Calculated properties

According to a mean-field microkinetic model on optB88-vdW//rev-vdW-DF2 (worse than guessing on published processes), thermal ALD of W on W(110) from WOCl4, then NH3 (doses: 10 Pa for 2 s then 100 Pa for 10 s, with 5 s purges) (remark: this model missed its lab check; saturation is unsure, as dense layers rebuild the surface; no growth of W, with solid WCl3 favoured; that may be false, as this functional puts deposition too far uphill) has a net per-cycle W growth at 200 °C of 0.00 atoms/nm².